We ran PW91 on Sn (space group P63/mmc) and found that its density of states within about 0.4 eV of the Fermi level is 0.094 states/eV per atom.
When neutral antisite In on the As sublattice (In(As)) (next to 1 Ga and 3 In) in Ga2InAs2Sb (space group P3m1, #156) (24-atom cell) is calculated with PBE+D3(BJ), the density of states within about 0.4 eV of the Fermi level is 0.167 states/eV per atom.